Computed values

DFT (LDA) gives layer-ordered wurtzite AlN with Sc on 16.7% of cation sites, all in every second (0001) cation layer (stress: 0, cell: Al$_{40}$Sc$_{8}$N$_{48}$, polarization switching: homogeneous, path: via layered hexagonal) (remark: the same calculation in r2SCAN+rVV10 missed its lab check; real films switch at far lower fields) a forward intrinsic coercive field (maximum-slope estimate from the switching path) of 18.9 MV/cm and a homogeneous-switching coercive field from the path's steepest slope, backward of 18.9 MV/cm. DFT-PBEsol predicts that Hf$_{0.5}$Zr$_{0.5}$O$_{2}$:Ge (polar orthorhombic, Pca2_1) with Ge on 3.12% of cation sites and 1.56% of O sites vacant, the vacancies uncompensated (fully relaxed, one Zr$_{16}$Hf$_{15}$GeO$_{63}$ SQS, uniform switching through the tetragonal P4_2/nmc structure) (remark: the same calculation in r2SCAN+rVV10 missed its lab check; real films switch at far lower fields) has a forward intrinsic coercive field (maximum-slope estimate from the switching path) of 14.0 MV/cm and a homogeneous-switching coercive field from the path's steepest slope, backward of 6.6 MV/cm. DFT (LDA) predicts that wurtzite AlN with Lu on 16.7% of the cation sites ((0001) film at -3% biaxial strain, one quasi-random Al40Lu8N48 cell, uniform polarization reversal through the layered hexagonal structure) (remark: the same calculation in r2SCAN+rVV10 missed its lab check; real films switch at far lower fields) has a forward intrinsic coercive field (maximum-slope estimate from the switching path) of 45.2 MV/cm and a homogeneous-switching coercive field from the path's steepest slope, backward of 44.8 MV/cm. DFT (LDA) gives Gd- and Ta-codoped o-Hf$_{0.5}$Zr$_{0.5}$O$_{2}$ (Pca2₁), Gd at 6.25% and Ta at 6.25% of the cation sublattice (fully relaxed, one Hf$_{14}$Zr$_{14}$Gd$_{2}$Ta$_{2}$O$_{64}$ SQS, uniform switching through the tetragonal P4_2/nmc structure) (remark: the same calculation in r2SCAN+rVV10 missed its lab check; probably an upper bound; real films switch at far lower fields) a forward intrinsic coercive field (maximum-slope estimate from the switching path) of 11.8 MV/cm and a homogeneous-switching coercive field from the path's steepest slope, backward of 12.9 MV/cm. r2SCAN+rVV10 predicts that wurtzite-type AlN with scandium substituted on 25% of the cation sites (ε = +3% (biaxial), (0001) film, Al$_{36}$Sc$_{12}$N$_{48}$ SQS supercell, collective wurtzite-to-wurtzite inversion via the layered-hexagonal geometry) (remark: this method missed its lab check; real films switch at far lower fields) has a forward intrinsic coercive field (maximum-slope estimate from the switching path) of 13.3 MV/cm and a homogeneous-switching coercive field from the path's steepest slope, backward of 12.8 MV/cm. r2SCAN+rVV10 gives o-Hf$_{0.5}$Zr$_{0.5}$O$_{2}$ (Pca2₁, polar) (ε = -3% (biaxial), (111) film, Hf$_{16}$Zr$_{16}$O$_{64}$ SQS supercell, uniform P reversal, oxygen moving across the cation planes via a Pbcm structure) (remark: this method missed its lab check; real films switch at far lower fields) a forward intrinsic coercive field (maximum-slope estimate from the switching path) of 15.9 MV/cm and a homogeneous-switching coercive field from the path's steepest slope, backward of 15.6 MV/cm. r2SCAN+rVV10 predicts that wurtzite GaN with Sc on 50% of the cation sites ((0001) film at -3% biaxial strain, one quasi-random Ga24Sc24N48 cell, uniform polarization reversal through the layered hexagonal structure) (remark: this method missed its lab check; real films switch at far lower fields) has a forward intrinsic coercive field (maximum-slope estimate from the switching path) of 26.9 MV/cm and a homogeneous-switching coercive field from the path's steepest slope, backward of 26.4 MV/cm. DFT-PBEsol predicts that Pb-substituted polar orthorhombic HfO$_{2}$ with Pb on 6.25% of cation sites and 3.12% of the O sites vacant to compensate it (0 GPa, one Hf$_{30}$Pb$_{2}$O$_{62}$ quasirandom supercell, spatially uniform +P to −P switching, cross-plane oxygen motion through Pbcm) (remark: the same calculation in r2SCAN+rVV10 missed its lab check; real films switch at far lower fields) has a forward intrinsic coercive field (maximum-slope estimate from the switching path) of 17.9 MV/cm and a homogeneous-switching coercive field from the path's steepest slope, backward of 18.2 MV/cm. DFT (LDA) gives Sc-substituted polar orthorhombic ZrO$_{2}$ with Sc on 6.25% of cation sites and 1.56% of the O sites vacant to compensate it (biaxially strained (-3%) (001) film, single Zr$_{30}$Sc$_{2}$O$_{63}$ SQS, coherent polarization reversal by exchange of the polar and nonpolar spacer layers) (remark: the same calculation in r2SCAN+rVV10 missed its lab check; real films switch at far lower fields) a forward intrinsic coercive field (maximum-slope estimate from the switching path) of 13.6 MV/cm and a homogeneous-switching coercive field from the path's steepest slope, backward of 11.8 MV/cm. DFT-r2SCAN gives B4 GaN with 4.17% cation deficiency and 4.17% nitrogen deficiency in the form of charge-compensating vacancies (stress: 0, cell: Ga$_{46}$N$_{46}$, polarization switching: homogeneous, path: via layered hexagonal) (remark: the same calculation in r2SCAN+rVV10 missed its lab check; real films switch at far lower fields) a forward intrinsic coercive field (maximum-slope estimate from the switching path) of 39.4 MV/cm and a homogeneous-switching coercive field from the path's steepest slope, backward of 39.4 MV/cm. r2SCAN+rVV10 predicts that o-HfO$_{2}$ (Pca2₁, polar) ((011) orientation, +2% biaxial strain, uniform P reversal, +P → tetragonal → -P) (remark: this method missed its lab check; the tetragonal structure is distorted; real films switch at far lower fields) has a forward intrinsic coercive field (maximum-slope estimate from the switching path) of 15.3 MV/cm and a homogeneous-switching coercive field from the path's steepest slope, backward of 15.2 MV/cm. r2SCAN+rVV10 gives polar orthorhombic (Pca21) Hf0.5Zr0.5O2 with In on 12.5% of the cation sites and compensating vacancies on 3.12% of the O sites (stress-free, one quasi-random Hf14Zr14In4O62 cell, uniform polarization reversal with oxygen crossing the cation planes, through Pbcm) (remark: this method missed its lab check; real films switch at far lower fields) a forward intrinsic coercive field (maximum-slope estimate from the switching path) of 19.0 MV/cm and a homogeneous-switching coercive field from the path's steepest slope, backward of 19.5 MV/cm. DFT-r2SCAN predicts that polar orthorhombic (Pca21) ZrO2 with Y on 12.5% of the cation sites and compensating vacancies on 3.12% of the O sites, with the dopants clustered on neighbouring sites (stress-free, Zr28Y4O62 cell, uniform polarization reversal with oxygen crossing the cation planes, through Pbcm) (remark: the same calculation in r2SCAN+rVV10 missed its lab check; the polar phase is strongly distorted; real films switch at far lower fields) has a forward intrinsic coercive field (maximum-slope estimate from the switching path) of 18.6 MV/cm and a homogeneous-switching coercive field from the path's steepest slope, backward of 30.2 MV/cm. DFT (LDA) predicts that wurtzite-type GaN with gadolinium substituted on 16.7% of the cation sites (ε = -2% (biaxial), (0001) film, Ga$_{40}$Gd$_{8}$N$_{48}$ SQS supercell, collective wurtzite-to-wurtzite inversion via the layered-hexagonal geometry) (remark: the same calculation in r2SCAN+rVV10 missed its lab check; real films switch at far lower fields) has a forward intrinsic coercive field (maximum-slope estimate from the switching path) of 47.9 MV/cm and a homogeneous-switching coercive field from the path's steepest slope, backward of 47.2 MV/cm. r2SCAN+rVV10 gives In- and Ta-codoped o-Hf$_{0.5}$Zr$_{0.5}$O$_{2}$ (Pca2₁), In at 12.5% and Ta at 12.5% of the cation sublattice (0 GPa, one Hf$_{12}$Zr$_{12}$In$_{4}$Ta$_{4}$O$_{64}$ quasirandom supercell, spatially uniform +P to −P switching, cross-plane oxygen motion through Pbcm) (remark: this method missed its lab check; real films switch at far lower fields) a forward intrinsic coercive field (maximum-slope estimate from the switching path) of 17.1 MV/cm and a homogeneous-switching coercive field from the path's steepest slope, backward of 15.5 MV/cm. DFT (LDA) predicts that Sc-substituted polar orthorhombic HfO$_{2}$ with Sc on 6.25% of cation sites and 1.56% of the O sites vacant to compensate it (fully relaxed, one Hf$_{30}$Sc$_{2}$O$_{63}$ SQS, uniform switching through the tetragonal P4_2/nmc structure) (remark: the same calculation in r2SCAN+rVV10 missed its lab check; real films switch at far lower fields) has a forward intrinsic coercive field (maximum-slope estimate from the switching path) of 15.2 MV/cm and a homogeneous-switching coercive field from the path's steepest slope, backward of 14.5 MV/cm.